{"formula": "GeO2", "sg": "Pna21", "case": "(100) surface, 5.2 Å film", "xc": "r²SCAN+D3(BJ)", "remark": "doubtful: it includes the strain energy of another functional's geometry", "γ_surf [J m-2]": 0.74}
{"formula": "Y2ScZn", "sg": "P4mm", "case": "(110) surface, 4.8 Å film", "xc": "r²SCAN+SOC", "remark": "doubtful: it includes the strain energy of another functional's geometry", "γ_surf [J m-2]": 1.02}